GGA-PBEsol run on hexagonal Mo3RuN4 (P-6m2), Nb_Mo (site 1 of 4), with 16.7% niobium (remark: doubtful: a reported test of magnetic order or of stability may not show what is said of it) finished: D(E) averaged from about 0.4 eV below to about 0.4 eV above EF = 0.564 states/eV per atom
HISS run on Sc4Ru3Pd (P4/mmm), Pt substituting for Pd, 1 in 4 finished: D(E) averaged from about 0.4 eV below to about 0.4 eV above EF = 0.383 states/eV per atom
SCAN run on Ta2AlC MAX phase (P63/mmc) finished: D(E) averaged from about 0.4 eV below to about 0.4 eV above EF = 0.301 states/eV per atom
r²SCAN run on hexagonal ZrO (P-62m), Sc_Zr (6-fold site), with 5.56% scandium finished: D(E) averaged from about 0.4 eV below to about 0.4 eV above EF = 0.110 states/eV per atom
GGA-PBEsol run on monoclinic Pd2Ag5 (C2/m) finished: D(E) averaged from about 0.4 eV below to about 0.4 eV above EF = 0.289 states/eV per atom
r²SCAN run on monoclinic La3Pt7Ag2 (C2/m), Cd_Ag, sublattice concentration 1/6 (remark: doubtful: the average over energy may be far from the value at the Fermi level itself, and can even change the other way) finished: D(E) averaged from about 0.4 eV below to about 0.4 eV above EF = 0.520 states/eV per atom
LDA run on VTaCSe2, freestanding sheet finished: D(E) averaged from about 0.4 eV below to about 0.4 eV above EF = 0.294 states/eV per atom
TM run on CaY2Cu2Al7 (R-3m), Cd substituting for Al (6-fold site), 1 in 28 finished: D(E) averaged from about 0.4 eV below to about 0.4 eV above EF = 0.405 states/eV per atom